Calculated properties

Calculations on MoF6 adsorbed on amorphous HfO2 slab terminated by 6.7 F per nm² (surface cell area 1.19 nm²) with transition-state theory on optB88-vdW//r²SCAN+rVV10 (remark: not checked against measurements; includes a rearrangement of the surface; one patch of a glass that a learned potential made; the slab has a lower form) yield an Arrhenius activation energy of molecular desorption at 250 °C of 1.19 eV, a log10 of the first-order rate constant for molecular desorption in s⁻¹ at 150 °C of 3.9, a log10 of the first-order rate constant for molecular desorption in s⁻¹ at 250 °C of 6.6, a log10 of the first-order rate constant for molecular desorption in s⁻¹ at 350 °C of 8.4 and a log10 of the first-order rate constant for molecular desorption in s⁻¹ at 450 °C of 9.7.

With harmonic transition-state theory on r²SCAN+rVV10//rev-vdW-DF2, we obtain for the surface reaction CH3C(C)CH3_ads → CH3C(C)CH2_ads + H_ads on CoAl(110), Al/Co termination (remark: the same calculation in rev-vdW-DF2 missed its lab check on barriers; the slab's lower magnetic state isn't used) a decadic logarithm of the forward rate coefficient in s⁻¹ at 200 °C of 2.1, a decadic logarithm of the forward rate coefficient in s⁻¹ at 300 °C of 3.9, a decadic logarithm of the forward rate coefficient in s⁻¹ at 400 °C of 5.2 and a log10 of the reverse rate constant in s⁻¹ at 300 °C, per site at unit coverages of 1.6.

Calculations on SiH3SiHSiH3 adsorbed on the Si-terminated (111) face of CoSi2 after preadsorption of 6.3 CH2CHCH2 species per nm² (supercell area of 1.12 nm²) with optB88-vdW//rev-vdW-DF2 (remark: the same calculation in rev-vdW-DF2 missed its lab check on clean surfaces; the surface itself rearranges; an adsorbed state may be short-lived; the search may have missed a lower arrangement of the layer) yield an energy of formation from SiH4(g) and H2(g) of 0.94 eV.

With optB88-vdW//rev-vdW-DF2, we obtain for V6C5 in P3112 (remark: not checked against measurements) a free energy of formation at 200 °C from harmonic phonons of -0.600 eV/atom, a free energy of formation at 300 °C from harmonic phonons of -0.594 eV/atom and a free energy of formation at 400 °C from harmonic phonons of -0.588 eV/atom.